1. Sn5S8Se2 [P-3m1]: DFT-PBEsol hole eff. mass (directional harmonic avg.) 0.430 m_0
2. Na3AlGeSe [Ima2]: DFT-PBEsol hole eff. mass (directional harmonic avg.) 1.103 m_0